Computed values

Within HISS, F16 La3 Na3 O2 Sr3 (space group P1) (long dopant–dopant distance) (remark: doubtful: it includes the strain energy of another functional's geometry) is found to have a defect–defect interaction energy (negative if attractive) of -0.022 eV. Zn8BS9 (space group Cm) (close pair) was studied in LDA (remark: doubtful: it includes the strain energy of another functional's geometry), where its defect–defect interaction energy (negative if attractive) equals -0.709 eV. AlGe9Si2 (space group P-1) (far pair) was studied in r2SCAN (remark: doubtful), where its defect–defect interaction energy (negative if attractive) equals 0.076 eV. Hf9Zr13Ta2N24 (space group P31m) (close pair) was studied in r2SCAN (remark: doubtful), where its defect–defect interaction energy (negative if attractive) equals 0.059 eV. Within rVV10, Cd1 Ga5 In2 S2 Se6 (space group Cm) (middle pair) is found to have a defect–defect interaction energy (negative if attractive) of 0.178 eV. Within CHGNet 0.3.0 (machine-learned potential), Bi1 P5 Rh9 (space group P2) (long dopant–dopant distance) (remark: doubtful: it relaxed to a cell whose proportions differ from the given one's by over 8%) is found to have a defect–defect interaction energy (negative if attractive) of 0.286 eV. Al4 Pt7 Sn1 (space group Cm) (long dopant–dopant distance) was studied in HISS (remark: doubtful: it includes the strain energy of another functional's geometry), where its defect–defect interaction energy (negative if attractive) equals 1.410 eV. Be8 O7 P1 (space group Cc) (middle pair) was studied in r2SCAN (remark: doubtful: the cell, or its vacuum, may be too small for this result), where its defect–defect interaction energy (negative if attractive) equals -1.383 eV. Within PBEsol, K4Y2Sb2Se7I (space group P1) (middle pair) (remark: doubtful) is found to have a defect–defect interaction energy (negative if attractive) of -0.173 eV. Within HSE06, Ge3 Hf1 N3 Sc8 (space group Cm) (middle pair) (remark: doubtful: it includes the strain energy of another functional's geometry) is found to have a defect–defect interaction energy (negative if attractive) of 0.324 eV. PtAu5Zn2 (space group Pm) (close pair) was studied in HSE06 (remark: doubtful: it includes the strain energy of another functional's geometry), where its defect–defect interaction energy (negative if attractive) equals -0.163 eV. Within r2SCAN, Ga1 In3 La3 Zn8 (space group P1) (short dopant–dopant distance) (remark: doubtful: the reference from which the result counts may be unsound) is found to have a defect–defect interaction energy (negative if attractive) of 0.056 eV. Hf1 S4 Zr7 (space group C2/m) (short dopant–dopant distance) was studied in LDA (remark: doubtful: it includes the strain energy of another functional's geometry), where its defect–defect interaction energy (negative if attractive) equals -0.010 eV. Bi1 C2 V5 Zr6 (space group R3m) (long dopant–dopant distance) was studied in r2SCAN+rVV10+SOC (remark: doubtful: it includes the strain energy of another functional's geometry), where its defect–defect interaction energy (negative if attractive) equals 0.517 eV. As1 Cd2 Mg2 Te7 Zn4 (space group Cm) (long dopant–dopant distance) was studied in PBEsol, where its defect–defect interaction energy (negative if attractive) equals -0.029 eV. Na4Ca2Ge2ICl11 (space group P1) (far pair) was studied in PBEsol, where its defect–defect interaction energy (negative if attractive) equals 0.136 eV. Within HSE06, Sc2Co7NiAl2 (space group Pm) (far pair) (remark: doubtful: it includes the strain energy of another functional's geometry) is found to have a defect–defect interaction energy (negative if attractive) of 0.017 eV. Within PBEsol, TiIn7As5Sb3 (space group Cm) (far pair) (remark: doubtful: the cells may differ in a second way, such as a distortion that only some of them made, so their differences needn't come from the stated change) is found to have a defect–defect interaction energy (negative if attractive) of -0.202 eV. B1 Ba4 O7 (space group P1) (middle pair) was studied in r2SCAN+D4, where its defect–defect interaction energy (negative if attractive) equals -0.718 eV. Within PET-OMat-S (machine-learned potential), Al10 Au2 Mn1 (space group C2/m) (long dopant–dopant distance) is found to have a defect–defect interaction energy (negative if attractive) of -0.089 eV. Within r2SCAN, Al1 Cd4 S12 Zn7 (space group P3m1) (long dopant–dopant distance) (remark: doubtful: the reference from which the result counts may be unsound) is found to have a defect–defect interaction energy (negative if attractive) of -0.075 eV. Within PET-OMat-S+D3(BJ) (machine-learned potential), Bi1 Ga8 Se7 (space group Aem2) (long dopant–dopant distance) (remark: doubtful: the cell, or its vacuum, may be too small for this result) is found to have a defect–defect interaction energy (negative if attractive) of -0.032 eV. Within HSE06, Al1 N5 P1 Sc2 Y3 (space group P1) (short dopant–dopant distance) (remark: doubtful: it includes the strain energy of another functional's geometry) is found to have a defect–defect interaction energy (negative if attractive) of -0.645 eV. Rb6In5GeAs6 (space group P1) (far pair) was studied in SCAN+rVV10 (remark: doubtful: it includes the strain energy of another functional's geometry), where its defect–defect interaction energy (negative if attractive) equals 0.011 eV.